DFT results

| Compound | Space group | System | Method | Result |
|---|---|---|---|---|
| RbYRuH6 | F-43m | - | N12 | total (electronic + ionic) dielectric constant 53.7 |
| LuAuGe | P63mc | under uniaxial strain of -1% in the [1-100] direction | PET-OMAD-S (machine-learned potential) | strain-induced change in total energy 0.643 meV/atom; uniaxial normal stress (compression negative) -1.069 GPa |